C<sub>10</sub>H<sub>8</sub>Br<sub>2</sub>Cl<sub>2</sub>N<sub>2</sub>Pd (space group P-1)
functional: HISS+SOC
calculated lowest direct band-gap energy E<sub>dir</sub>: 4.717 eV